Simulation summary

With DFT-r2SCAN, we obtain for Y2ScInN4 in #25 a volume per atom of 13 Å³/atom.